[DFT-PBEsol] Ti2Ta2VN5 [I4mm]: D_calc = 9.887 g/cm³, average nearest-neighbor distance ⟨dNN⟩ = 2.084 Å, lattice constant a = 3.016 Å, cell parameter along the c axis = 21.37 Å, average Ta-site bond length (6 nearest neighbors) = 2.140 Å
[DFT-PBEsol] ZrSiC2 [P3m1]: D_calc = 4.524 g/cm³, average nearest-neighbor distance ⟨dNN⟩ = 1.989 Å, lattice constant a = 3.308 Å, cell parameter along the c axis = 16.66 Å, average Zr-site bond length (4 nearest neighbors) = 2.133 Å